We ran PBEsol on O4 Te1 Zn1 (No. 13) and found that its mean atomic volume is 11 Å³ per atom.
When Nb1 Pt3 S8 (No. 164) is calculated with r²SCAN+rVV10, the mean atomic volume is 20 Å³ per atom.